Formula  Symmetry  Case  Method  Remark  Result
Hf2Ti3N5  R-3m  +2% biaxial strain in the (0001) plane, other dimensions held  GGA-PBE  -  density of states within about 0.2 eV of the Fermi level 0.424 states/eV per atom; energy relative to the unstrained cell 15.04 meV/atom; mean in-plane stress, positive in tension 11.29 GPa
tetragonal MoWO<sub>6</sub>  P4/mmm  -  GGA-PBEsol  doubtful  density of states within about 0.2 eV of the Fermi level 0.089 states/eV per atom
cubic AlMoCoTi  F-43m  constrained to the TiWMoAl lattice  GGA-PBEsol  -  density of states within about 0.2 eV of the Fermi level 1.101 states/eV per atom; spin polarisation near the Fermi level -12.73 %; largest spin moment on one atom 1.496 μB
Ta2TiVC4  Pmmm  +1.6% biaxial strain in the (010) plane, other dimensions held  GGA-PBEsol  -  density of states within about 0.2 eV of the Fermi level 0.387 states/eV per atom; energy relative to the unstrained cell 12.52 meV/atom; mean in-plane stress, positive in tension 12.12 GPa
orthorhombic Co<sub>2</sub>CaCO  Fmmm  -  vdW-DF-cx  -  density of states within about 0.2 eV of the Fermi level 0.477 states/eV per atom
SnGe6C  P3m1  +1% uniaxial strain along [0001]  MS2  -  density of states within about 0.2 eV of the Fermi level 0.050 states/eV per atom
cubic Pd<sub>3</sub>Mg<sub>3</sub>As<sub>4</sub>  P-43m  +1.6% axial strain in the [111] direction  DFT-LDA  -  density of states within about 0.2 eV of the Fermi level 0.538 states/eV per atom
trigonal CuRu  P3m1  -  GGA-PBE  -  density of states within about 0.2 eV of the Fermi level 1.072 states/eV per atom
cubic SnBi  Fm-3m  -  DFT-LDA  doubtful  density of states within about 0.2 eV of the Fermi level 0.544 states/eV per atom; mean Fermi velocity 13.36 10⁵ m/s
Co3Cu3Sn2  Pmm2  -1.2% uniaxial strain along [100]  GGA-PBE  -  density of states within about 0.2 eV of the Fermi level 0.852 states/eV per atom; spin polarisation near the Fermi level -40.86 %; largest spin moment on one atom 1.031 μB
hexagonal NbVC<sub>2</sub>  P-6m2  under 15 GPa  r2SCAN meta-GGA  doubtful: the cells may be in different spin or electronic states, so their differences needn't come from the stated change  density of states within about 0.2 eV of the Fermi level 0.537 states/eV per atom; mean Fermi velocity 3.483 10⁵ m/s; spin polarisation near the Fermi level 15.16 %; largest spin moment on one atom 0.730 μB
orthorhombic Sn<sub>2</sub>GeSi  Pmm2  (001)-plane biaxial strain: +1%  DFT-LDA  doubtful  density of states within about 0.2 eV of the Fermi level 0.067 states/eV per atom
trigonal PbSi<sub>4</sub>C<sub>4</sub>Sn  P3m1  constrained to the GeSi<sub>4</sub>C<sub>4</sub>Sn lattice  GGA-PBE  -  density of states within about 0.2 eV of the Fermi level 0.238 states/eV per atom
orthorhombic Cd<sub>2</sub>Ca  Imma  -  GGA-PBE  -  density of states within about 0.2 eV of the Fermi level 0.617 states/eV per atom
hexagonal Cu<sub>5</sub>Ca  P6/mmm  -  DFT-LDA  -  density of states within about 0.2 eV of the Fermi level 0.435 states/eV per atom
HfTiSe2Te2  P3m1  -  r2SCAN+rVV10  -  density of states within about 0.2 eV of the Fermi level 0.271 states/eV per atom